{"formula": "SrO₂", "sg": "P6̄m2, hexagonal", "case": "wavelength: 589", "xc": "HSE06 with independent particles, at long wavelengths", "HSE06 independent-particle refractive index in the long-wavelength limit": 1.66, "static-limit birefringence Δn(0) at the HSE06 independent-particle level": 0.168}